Calculated properties

1. o-HfO2 in Pca21, complex of a hydrogen interstitial defect and a hydrogen interstitial defect, in its lowest form at each charge: DFT-r2SCAN (remark: the pair may not be bound; not checked against measurements) ε(0/2+) − Ev 2.97 eV, pressure coefficient of the (+2/0) transition level relative to the valence band maximum 5 meV/GPa, linear pressure coefficient of E_CBM − ε(+2/0) 6 meV/GPa